| compound | space group | experiment | functional | HSE06 ionisation potential (IP) [eV] | electron affinity χ of the lowest-energy surface calculated with HSE06 [eV] |
|---|---|---|---|---|---|
| 8H-zinc sulphide(11-20) | P63mc, no. 186 | ZnS (phase not stated): ionisation energy = 7.5 eV (photothreshold); ZnS (zincblende, F-43m): electron affinity = 3.9 eV | HSE06, as a correction to r²SCAN+rVV10 | 6.77 | 3.33 |